orthorhombic La₂In₃GaAl₄ (Amm2) / DFT-LDA / formation energy -0.35 eV/atom